crystal	case	theory	remark	Fermi-contact term A_iso for Ge-73, atom of highest spin density, q = -1 [MHz]
near-interface V_Ge at pseudomorphic Ge on the (001) face of Si	0.7 Å into the Ge from interface 1, at a site bonded to 2 Ge + 2 Si	DFT-HSE06	one site in one model; this method missed its lab check	-213.4